Calculations on a neutral Zr monovacancy (V_Zr) in tetragonal SnZr2 [I4/mcm] (24-atom supercell, Zr-rich conditions) with HSE06 (remark: doubtful: it includes the strain energy of another functional's geometry) yield a defect formation energy of 3.61 eV.
Calculations on In substituting for Mg in MgGa [Cmcm] (1 in 12) with LDA yield a density of states within about 0.4 eV of the Fermi level of 0.289 states/eV per atom.
Calculations on CrPtNi3 [C2/m] with PBEsol (remark: without LO-TO splitting) yield a top optical phonon of 277 cm⁻¹.
Calculations on a (110) slab of cubic InIr2Mg [Fm-3m] (11.1 Å slab) with PBEsol yield a surface energy of 1.86 J/m².
With PBEsol, we obtain for monoclinic Ag2CdS3SeSi [Cm] a computed smallest direct gap of 0.846 eV.
Calculations on Pd on the Ga site (Pd_Ga) in α-Ga2O3 [R-3c] (1 out of 16) with HSE06 yield a computed widest gap near the Fermi level of 2.393 eV, a computed gap between filled and empty levels of 2.393 eV, a net spin moment of the cell of 1 μB and a largest spin moment on one atom of 0.613 μB. Measurements on undoped Ga2O3 (α, corundum, R-3c) find a band gap of 5.1 eV.
With r2SCAN, we obtain for the (100) surface of Ti2PdNi2 [P4/mbm] (13.5 Å film) a surface energy of 2.37 J/m².
Calculations on a (110) slab of tetragonal CoGa5Rh4 [P4/mmm] (6.3 Å slab) with PBEsol yield a surface energy of 1.57 J/m².
With BLYP, we obtain for a (100) slab of tetragonal Mg2Si [P4/nmm] (8.3 Å slab) a density of states within about 0.2 eV of the Fermi level of 0.176 states/eV per atom.
With r2SCAN, we obtain for Hf substituting for Sc in ScFe4Ga [F-43m] (1 in 4) a lattice constant a of 6.900 Å, a mean distance from the doped site to its 16 nearest neighbours of 2.889 Å and a change in volume per atom of -0.922 %.
Calculations on Pd on the Bi site (Pd_Bi) (site 2 of 2) in monoclinic Bi2O4Sr [C2/m] (25% Pd-doped) with HISS (remark: doubtful) yield a computed widest gap near the Fermi level of 1.431 eV.
Calculations on Ge on the Ga site (Ge_Ga) in monoclinic AgCd2GaS2Se2 [Pm] (1 out of 4) with r2SCAN yield a lattice constant a of 6.781 Å, a lattice constant b of 4.208 Å, a lattice constant c of 7.160 Å, a mean distance from the doped site to its 4 nearest neighbours of 2.662 Å and a change in volume per atom of 0.415 %.
With TM, we obtain for monoclinic Fe2Ir2Pt3Rh2 [Cm] (remark: not the ground state; doubtful: it includes the strain energy of another functional's geometry) an energy of mixing from Fe2Ir4Pt3 and Fe2Rh4Pt3 in the C2/m structure of -0.564 meV/atom.
Calculations on the (11-20) surface of Na5HCl4 [R-3m] (3.9 Å film) with PBEsol+D3 yield an ionization potential of 4.83 eV.
With HSE03+SOC, we obtain for orthorhombic BCuSSe [I212121] a bulk modulus of 103 GPa.
Calculations on Nb on the W site (Nb_W) in tetragonal O4VW [P-421m] (12.5% Nb-doped) with LDA yield a density of states within about 0.4 eV of the Fermi level of 0.584 states/eV per atom, a spin polarisation near the Fermi level of 26.62 % and a largest spin moment on one atom of 1.826 μB.
With SevenNet-l3i5 (machine-learned potential), we obtain for Fe on the Ni site (Fe_Ni) (site 2 of 2) in tetragonal CoNi3Sc4 [P4/mmm] (1 out of 12) a substitution energy of 0.67 eV.
Calculations on Fe on the Rh site (Fe_Rh) in cubic GaRhV6 [Pm-3] (1 out of 4) with PET-OMat-S (machine-learned potential) yield a substitution energy of 0.72 eV.
Calculations on Ru on the Pt site (Ru_Pt) in trigonal Al3Pt2 [P-3m1] (1 out of 18) with PBEsol yield a density of states within about 0.4 eV of the Fermi level of 0.221 states/eV per atom.
Calculations on the (11-20) surface of CoPt [R3m] (5.3 Å film) with PBEsol yield a density of states within about 0.2 eV of the Fermi level of 1.246 states/eV per atom, a spin polarisation near the Fermi level of -46.35 % and a largest spin moment on one atom of 2.082 μB.
Calculations on a (100) slab of tetragonal BaO6Ru2Sr [I-42m] (8.3 Å slab) with PBEsol yield a net moment of 0.29 μB per atom.
With r2SCAN+SOC, we obtain for In substituting for Bi in La4GeBiTe2 [P2/m] (1 in 4) (remark: doubtful: it includes the strain energy of another functional's geometry) a substitution energy of 1.81 eV.
With vdW-DF2, we obtain for a (11-20) slab of rhombohedral Cu2RuY4Zn [R-3m] (12.2 Å slab) a work function of 3.62 eV.
With revTPSS, we obtain for orthorhombic CdSe2Zn [Pmn21] (remark: doubtful: it includes the strain energy of another functional's geometry) an energy of formation of -0.54 eV per atom.
Calculations on Cd on the Ga site (Cd_Ga) (8-fold site) in tetragonal Ga3PdPt4Sr2 [P-4m2] (1 out of 12) with r2SCAN yield a lattice constant a of 4.209 Å, a lattice constant c of 11.08 Å, a mean distance from the doped site to its 8 nearest neighbours of 2.861 Å and a change in volume per atom of 0.579 %.
With LDA, we obtain for a (100) slab of orthorhombic Pb4Se3Te [Imm2] (15.5 Å slab) an ionization potential of 4.69 eV.
With PBEsol+SOC, we obtain for the (110) surface of SrLaCoH6 [F-43m] (5.1 Å film) a work function of 2.75 eV.
With PBEsol, we obtain for a thin (010)-oriented layer of B4Mn (≈11 Å thick, B → Al substitution at the outermost B sites) a density of states within about 0.2 eV of the Fermi level of 0.344 states/eV per atom, a spin polarisation near the Fermi level of 25.17 % and a largest spin moment on one atom of 0.191 μB.
With PBEsol, we obtain for orthorhombic CGeSn2 [Pmc21] a density of states within about 0.4 eV of the Fermi level of 0.126 states/eV per atom.
Calculations on the (110) surface of Ru2NiGeSi2 [P4/mmm] (8.4 Å film) with BEEF-vdW yield a work function of 4.99 eV.
Calculations on a neutral Ca-on-Ba antisite defect (Ca_Ba) (site 1 of 2) in 6H-perovskite Ba3CaO9Ru2 (cell size N_atoms = 30) with r2SCAN (remark: not the ground state) yield a mean outward shift of the defect site's first shell of neighbours of -0.031 Å and a largest shift of a host atom of 0.554 Å.
Calculations on hexagonal BiFS [P63mc] with r2SCAN yield a lattice constant a of 4.043 Å and a lattice constant c of 9.227 Å.